- Re3Cr on amorphous Al2O3: DFT (r2SCAN) (remark: a learned potential made the glass; this method failed a lab check: effective work function on HfO₂) effective gate work function φm,eff 4.29 eV
- AgPt/a-ZrO₂ stack: DFT (r2SCAN) (remark: a learned potential made the glass; this method failed a lab check: effective work function on HfO₂) effective gate work function φm,eff 4.50 eV
- OsSi/a-HfO₂ stack: DFT (r2SCAN) (remark: a learned potential made the glass; this method failed a lab check: effective work function on HfO₂) effective gate work function φm,eff 4.02 eV
- Ta₃Ni/a-SiO₂ stack: DFT (r2SCAN) (remark: a learned potential made the glass) effective gate work function φm,eff 4.12 eV, metal work function after separation from the dielectric 4.08 eV, unrelaxed interfacial separation energy per unit area 2.04 J/m²
- Pb₃Al/a-HfO₂ stack: DFT (r2SCAN) (remark: a learned potential made the glass; this method failed a lab check: effective work function on HfO₂) effective gate work function φm,eff 3.75 eV
- AuCo on amorphous SiO2: DFT (r2SCAN) (remark: a learned potential made the glass) effective gate work function φm,eff 4.80 eV, metal work function after separation from the dielectric 4.94 eV, unrelaxed interfacial separation energy per unit area 0.181 J/m²
- BaTi/a-Al₂O₃ stack: DFT (r2SCAN) (remark: a learned potential made the glass; this method failed a lab check: effective work function on HfO₂) effective gate work function φm,eff 3.26 eV
- Lu/a-Al₂O₃ stack: DFT (r2SCAN) (remark: a learned potential made the glass; this method failed a lab check: effective work function on HfO₂) effective gate work function φm,eff 3.36 eV
- Zr₃Sc/a-ZrO₂ stack: DFT (r2SCAN) (remark: a learned potential made the glass; this method failed a lab check: effective work function on HfO₂) effective gate work function φm,eff 3.66 eV
- Hf₃Bi/a-Al₂O₃ stack: DFT (r2SCAN) (remark: a learned potential made the glass; this method failed a lab check: effective work function on HfO₂) effective gate work function φm,eff 3.79 eV
- La₃Ti/a-Al₂O₃ stack: DFT (r2SCAN) (remark: a learned potential made the glass; this method failed a lab check: effective work function on HfO₂) effective gate work function φm,eff 3.41 eV
- Ti₃Ru/a-HfO₂ stack: DFT (r2SCAN) (remark: a learned potential made the glass; this method failed a lab check: effective work function on HfO₂) effective gate work function φm,eff 3.61 eV
- BaIr/a-HfO₂ stack: DFT (r2SCAN) (remark: a learned potential made the glass; this method failed a lab check: effective work function on HfO₂) effective gate work function φm,eff 3.29 eV
- Ti₃Hf/a-HfSiO₄ stack: DFT (r2SCAN) (remark: a learned potential made the glass; this method failed a lab check: effective work function on HfO₂) effective gate work function φm,eff 3.90 eV
- Ta3Pt on amorphous ZrO2: DFT (r2SCAN) (remark: a learned potential made the glass; this method failed a lab check: effective work function on HfO₂) effective gate work function φm,eff 3.91 eV
- CdIr/a-SiO₂ stack: DFT (r2SCAN) (remark: a learned potential made the glass) effective gate work function φm,eff 3.72 eV, metal work function after separation from the dielectric 3.89 eV, unrelaxed interfacial separation energy per unit area 0.237 J/m²
- Co₃Cr/a-HfO₂ stack: DFT (r2SCAN) (remark: a learned potential made the glass; this method failed a lab check: effective work function on HfO₂) effective gate work function φm,eff 4.30 eV
- Ta3Ti on amorphous SiO2: DFT (r2SCAN) (remark: a learned potential made the glass) effective gate work function φm,eff 3.94 eV, metal work function after separation from the dielectric 3.66 eV, unrelaxed interfacial separation energy per unit area 2.85 J/m²
- NbSi/a-Al₂O₃ stack: DFT (r2SCAN) (remark: a learned potential made the glass; this method failed a lab check: effective work function on HfO₂) effective gate work function φm,eff 4.11 eV
- BeNi/a-Al₂O₃ stack: DFT (r2SCAN) (remark: a learned potential made the glass; this method failed a lab check: effective work function on HfO₂) effective gate work function φm,eff 3.97 eV
- Lu/a-HfSiO₄ stack: DFT (r2SCAN) (remark: a learned potential made the glass; this method failed a lab check: effective work function on HfO₂) effective gate work function φm,eff 3.75 eV
- Nb3Zr on amorphous SiO2: DFT (r2SCAN) (remark: a learned potential made the glass) effective gate work function φm,eff 3.66 eV, metal work function after separation from the dielectric 3.54 eV, unrelaxed interfacial separation energy per unit area 2.40 J/m²
- Ti/a-Al₂O₃ stack: DFT (r2SCAN) (remark: a learned potential made the glass; this method failed a lab check: effective work function on HfO₂) effective gate work function φm,eff 3.75 eV
- CoW/a-SiO₂ stack: DFT (r2SCAN) (remark: a learned potential made the glass) effective gate work function φm,eff 4.36 eV, metal work function after separation from the dielectric 4.45 eV, unrelaxed interfacial separation energy per unit area 1.48 J/m²
- Co₃Sc/a-HfO₂ stack: DFT (r2SCAN) (remark: a learned potential made the glass; this method failed a lab check: effective work function on HfO₂) effective gate work function φm,eff 3.68 eV
- Ir₃Ti/a-SiO₂ stack: DFT (r2SCAN) (remark: a learned potential made the glass) effective gate work function φm,eff 4.45 eV, metal work function after separation from the dielectric 4.35 eV, unrelaxed interfacial separation energy per unit area 1.14 J/m²
- Tc3Ru on amorphous HfO2: DFT (r2SCAN) (remark: a learned potential made the glass; this method failed a lab check: effective work function on HfO₂) effective gate work function φm,eff 4.17 eV
- Ir₃Sn/a-HfO₂ stack: DFT (r2SCAN) (remark: a learned potential made the glass; this method failed a lab check: effective work function on HfO₂) effective gate work function φm,eff 4.49 eV
- Bi₃Ga/a-SiO₂ stack: DFT (r2SCAN) (remark: a learned potential made the glass) effective gate work function φm,eff 4.12 eV, metal work function after separation from the dielectric 4.12 eV, unrelaxed interfacial separation energy per unit area 0.098 J/m²
- Fe₃Tc/a-ZrO₂ stack: DFT (r2SCAN) (remark: a learned potential made the glass; this method failed a lab check: effective work function on HfO₂) effective gate work function φm,eff 4.36 eV
- Zn₃Ta/a-Al₂O₃ stack: DFT (r2SCAN) (remark: a learned potential made the glass; this method failed a lab check: effective work function on HfO₂) effective gate work function φm,eff 3.87 eV
- HfSb/a-ZrO₂ stack: DFT (r2SCAN) (remark: a learned potential made the glass; this method failed a lab check: effective work function on HfO₂) effective gate work function φm,eff 3.71 eV